First-principles data

PET-OMat-S (machine-learned potential) run on orthorhombic Nb6Mo5Rh (space group Immm), (001) surface plane, 20.3 Å film finished: surface energy γ = 2.69 J/m²
DFT-r2SCAN run on monoclinic Sc2RuGeSi (space group C2/m), (010) surface plane, 6.1 Å film finished: surface energy γ = 2.06 J/m²
PET-OMat-S (machine-learned potential) run on orthorhombic Ag2SiTe3 (space group Imm2), (010) surface plane, 12.9 Å film finished: surface energy γ = 0.13 J/m²
DFT-HSE06 run on cubic potassium hexahydridosilicate (K2SiH6) (space group Fm-3m), neutral Si vacancy (V_Si), 36-atom cell finished: largest displacement magnitude among host-lattice atoms = 2.289 Å
DFT-r2SCAN run on Ta2WMo6 (space group C2/m), (001) surface, 9.8 Å film finished: electron work function = 3.75 eV
PBEsol+DMFT run on CoNi2Te2 (space group Ibam), (010) surface, 5.2 Å film finished: highest long-lived on-site d-electron moment in the paramagnetic (PM) phase = 0.375 μB, largest instantaneous d-shell magnetic moment = 1.476 μB, mass enhancement factor = 1.810
DFT-r2SCAN run on cubic Fe11Si5 (space group Pm-3m), substitutional Co on the Fe site (Co_Fe) (next to 3 Fe and 5 Si), 1 in 22 (remark: doubtful: it includes the strain energy of another functional's geometry) finished: energy of substitution = -0.62 eV
SevenNet-l3i5 (machine-learned potential) run on orthorhombic Sc3AgRh2Ge3 (space group Amm2) finished: formation energy from the elements = -0.85 eV/atom
DFT-HSE06 run on In2Al3As3Sb2 (space group Imm2), neutral As vacancy (site 1 of 3), 50-atom cell finished: calculated largest Eg near the Fermi energy = 0.473 eV, calculated E_LUMO − E_HOMO = 0.000 eV
DFT-r2SCAN run on trigonal Ga2Al4N3As3 (space group P3m1), substitutional Si on the Al site (Si_Al) (next to 4 As), 1 in 12 finished: average DOS within approximately ±0.4 eV of the Fermi level = 0.114 states/eV per atom
AM05 run on trigonal LuLi2Ag3 (space group P-3m1) finished: average DOS within approximately ±0.4 eV of the Fermi level = 0.485 states/eV per atom
DFT-HSE06 run on monoclinic Mg3Cd2HgTe6 (space group Cm) finished: calculated largest Eg near the Fermi energy = 1.758 eV, calculated E_LUMO − E_HOMO = 1.758 eV
vdW-DF2 run on Ti4InSiC2 (space group P-6m2), (11-20) surface, 7.7 Å film (remark: doubtful: it includes the strain energy of another functional's geometry) finished: surface energy γ = 1.90 J/m²
DFT-PBEsol run on monoclinic In3GaNAs3 (space group Cm), (010) surface plane, 6.0 Å film finished: IP = 5.05 eV
DFT-HSE06 run on tetragonal HfCuAl2 (space group P4/mmm), neutral Cu vacancy (V_Cu), 32-atom cell finished: average DOS within approximately ±0.4 eV of the Fermi level = 0.288 states/eV per atom
DFT-r2SCAN run on tetragonal Ni4Cu5 (space group I4/mmm), (110) surface plane, 10.5 Å film finished: surface energy γ = 2.36 J/m²
DFT-r2SCAN run on rhombohedral Li2NiO6I (space group R3) (remark: doubtful) finished: average DOS within approximately ±0.4 eV of the Fermi level = 0.406 states/eV per atom, spin polarisation near the Fermi level = -9.50 %
SCAN+rVV10 run on tetragonal ordered W0.5Mo0.5Pt2 (space group P4/mmm), (110) surface plane, 7.8 Å film finished: average DOS within approximately ±0.2 eV of the Fermi level = 0.831 states/eV per atom
MS1 run on rhombohedral Al6Ge5 (space group R-3c), substitutional Pd on the Al site (Pd_Al), 1 in 24 (remark: doubtful: it includes the strain energy of another functional's geometry) finished: energy of substitution = 0.26 eV
DFT-r2SCAN run on Ir2Zn2B (space group P4/mbm), (100) surface, 8.5 Å film finished: mean nearest-neighbour distance = 2.226 Å, extent of the slab's atomic coordinates along the surface normal = 7.478 Å, shortest interatomic distance d_min = 1.995 Å
DFT-HSE06 run on cubic K2NaIrH6 (space group Fm-3m), (110) surface plane, 5.7 Å film finished: calculated smallest direct gap = 3.204 eV
DFT-r2SCAN run on tetragonal Ca4Mg (space group I4/m), neutral Ca vacancy (V_Ca), 25-atom cell finished: average outward relaxation of the first-neighbor shell around the defect = -0.150 Å, largest displacement magnitude among host-lattice atoms = 0.748 Å
r²SCAN+rVV10 run on Ni5Cu7 (space group Pmm2) finished: average DOS within approximately ±0.4 eV of the Fermi level = 0.772 states/eV per atom, spin polarisation near the Fermi level = -47.69 %, highest spin moment of any atom = 0.660 μB
PET-OMAD-S (machine-learned potential) run on orthorhombic NbW3Mo8 (space group Cmmm), (010) surface plane, 9.4 Å film finished: surface energy γ = 3.77 J/m²
DFT (LDA) run on rhombohedral V3N2 (space group R-3c), (0001) surface plane, 4.7 Å film finished: average DOS within approximately ±0.2 eV of the Fermi level = 1.386 states/eV per atom
v2-sregTM run on orthorhombic Sc2HfS4 (space group Cmmm), neutral S vacancy (V_S) (4-fold site), 28-atom cell finished: average DOS within approximately ±0.4 eV of the Fermi level = 0.439 states/eV per atom
DFT (LDA) run on cubic AgCu4Sn (space group F-43m), neutral Ag-on-Cu antisite (Ag_Cu), 24-atom cell finished: average DOS within approximately ±0.4 eV of the Fermi level = 0.365 states/eV per atom
DFT-PBEsol run on tetragonal Ca2Pt7CuP3 (space group I-4m2), neutral Pt vacancy (V_Pt) (site 2 of 4), 26-atom cell finished: average DOS within approximately ±0.4 eV of the Fermi level = 0.458 states/eV per atom
DFT-r2SCAN run on Cr3Si-type Nb3Rh, substitutional Zr on the Nb site (Zr_Nb), 1 in 24 finished: average DOS within approximately ±0.4 eV of the Fermi level = 0.786 states/eV per atom
DFT-HSE06 run on Zn2In3, thin film exposing the (100) face, about 11 Å thick finished: average DOS within approximately ±0.2 eV of the Fermi level = 0.377 states/eV per atom
r²SCAN+SOC run on triclinic Sr2ZnGeN (space group P-1) finished: average DOS within approximately ±0.4 eV of the Fermi level = 0.521 states/eV per atom
HISS run on monoclinic Ru4NiSi5 (space group C2/m), (100) surface plane, 11.7 Å film (remark: doubtful: it includes the strain energy of another functional's geometry) finished: surface energy γ = 1.70 J/m²